When orthorhombic ClO$_{2}$SbSr [Cmcm] is calculated with derived from AMSET without the carriers' screening of phonons (r2SCAN's bands fitted to HSE06's, with spin-orbit coupling), and from the phonons' Boltzmann equation (r2SCAN+rVV10), the peak figure of merit with holes at 600 K for the lattice scaled from 300 K is 0.057. We ran derived from AMSET without the carriers' screening of phonons (r2SCAN's bands fitted to HSE06's, with spin-orbit coupling), and from the phonons' Boltzmann equation (r2SCAN+rVV10) on orthorhombic AlSbTeZn [Pmn2$_{1}$] (temperature: 300) and found that its peak figure of merit with holes at 600 K for the lattice scaled from 300 K is 0.131.